Mg5Ni (P-62m), calcium dopant on a magnesium site (next to 10 Mg and 2 Ni), 1/30 substitution by SOGGA => substitutional energy 0.5 eV
TaCoNi2 (I-4m2), (100) surface, 9.1 Å film by DFT-r2SCAN => avg. NN distance rNN 2.490 Å, film thickness t from the outermost nuclear positions 7.185 Å, minimum distance between any two atoms 2.428 Å